Calculations on the transition state in the aqueous cleavage of the Ge-H bond of GeH(SiH3)2-H (a cluster model of SiGe) by acid hydrolysis with H3O⁺ (3 further explicit waters, etchant at 1 mol/L, direct path with no adduct; at this point: Ge-O forms, Ge-H breaks and 2 H transfers) with ωB97M-V/SMD//B3LYP-D4 yield a Ge-H WBO (bond to leaving group) of 0.38, a central Ge atomic charge (IAO) of 0.27 e, an IAO-derived partial atomic charge on the H being displaced of -0.13 e and a WBI of the forming Ge–O bond of 0.22.